* Mo(111) with adsorbed CCHCHCCCO: rev-vdW-DF2 (remark: this method missed its lab check) ΔEf (vs. CH4(g), H2O(g), H2(g)) 5.18 eV
* CHCNC adsorbed on Ru(10-15): RPBE//rev-vdW-DF2 (remark: the same calculation in rev-vdW-DF2 missed its lab check) ΔEf (vs. CH4(g), NH3(g), H2(g)) 5.42 eV
* F_i in amorphous InGaZnO4, at a site where it rests at charge -1 as a fluoride ion, with F bonded to Ga at 2.02 Å, In at 2.22 Å, Zn at 2.29 Å, Fermi level at the conduction band minimum, against ½F2: HSE06 (remark: a learned potential made the glass; not checked against measurements; one site in one model) E_form, charge state -1 -2.71 eV